With r²SCAN+rVV10 with HSE06 band edges, we obtain for 1L SnS contacted by Pt3Sn(111) (remark: the sheet didn't stay whole; this method failed a lab check: a barrier's change between two contacts, against spectra) an electron barrier of 1.09 eV and a hole barrier of 1.04 eV.